First-principles data

Formula	Space group	Case	Theory	Remark	Surface energy σ [J m-2]
PrPt2Zn4	P42/mnm	(110) surface	DFT (r2SCAN)	-	1.19
Sr3Nb4O12	Im-3m	(411) surface	DFT (r2SCAN)	-	1.35
Tl4ThTe4(20-1) surface	C2/m	-	DFT (r2SCAN)	-	0.10
MoIr2(103) surface	Pnma	-	DFT (r2SCAN)	-	3.08
MgScAlO4(10-14) surface	R3m	-	DFT (r2SCAN)	may be polar	1.66
Nd2Fe4Ir13(10-11) surface	R3m	-	DFT (r2SCAN)	-	2.10
Ta3Al	Pm-3n	(111) surface	r2SCAN+rVV10	-	2.57
Ti3NbIn2N2	P3m1	(0001) surface	DFT (r2SCAN)	-	1.84
ordered Zr0.75Ti0.25Ta2N4(100) surface	Amm2	-	DFT (r2SCAN)	-	1.14
Mg7HgCd8Te4Se12	P1	(210) surface	DFT (r2SCAN)	-	0.38
LiNdGeO4(010) surface	Pbcn	-	DFT (r2SCAN)	-	1.08
FeCo3Ge	Cmcm	(110) surface	DFT (r2SCAN)	-	2.23
Te17Se12	P1	(001) surface	r2SCAN+rVV10	may be polar	0.21
Zr7Pt3(21-30) surface	P63mc	-	DFT (r2SCAN)	-	1.75
Zr4BeN2(131) surface	Cmcm	-	DFT (r2SCAN)	-	2.11
spiroffite-type Co2Te3O8(110) surface	-	-	r2SCAN+rVV10	-	0.57
AgAsSe(011) surface	Pnma	-	DFT (r2SCAN)	-	0.31
AgO	P21/c	(111) surface	DFT (r2SCAN)	-	0.82
alpha-Sc(20-21) surface	-	-	DFT (r2SCAN)	-	1.32
GdMnAl4(100) surface	Cmcm	-	DFT (r2SCAN)	-	1.31
ZnNiF6	R-3	(01-15) surface, no spin	DFT (r2SCAN)	-	1.21
Mn3Cu	C2/m	(001) surface	DFT (r2SCAN)	-	1.96
Ca2Mg12Pt7(20-21) surface	P-6	-	DFT (r2SCAN)	-	1.08
LaAlTeO6(11-24) surface	P-31c	-	DFT (r2SCAN)	-	1.31
NaAgGeO3(010) surface	P212121	-	DFT (r2SCAN)	-	0.68
AgCu2AsTe4(312) surface	I-42m	-	r2SCAN+rVV10	-	0.44
half-Heusler ScPdBi	F-43m	(100) surface	r2SCAN+rVV10	-	1.30
Pt2CdSb(100) surface	Fm-3m	-	r2SCAN+rVV10	-	0.90
Hf3CP(130) surface	Cmcm	-	DFT (r2SCAN)	-	1.86
Ba6Ga2O	P21/c	(010) surface	DFT (r2SCAN)	-	0.35
YbAgS2	I41/amd	(211) surface	r2SCAN+rVV10	-	0.93
Y2Co15Ga2(01-12) surface	R-3m	-	DFT (r2SCAN)	-	2.01